First-principles data

Y3PtGa3Si2 (P-62m) was studied in SevenNet-0 (machine-learned potential), where its lowest optical phonon at the zone centre (negative if imaginary) equals 51.82 cm⁻¹.

LaPt3Al2 (P6/mmm) was studied in HSE12s, where its computed band gap equals 0.00 eV.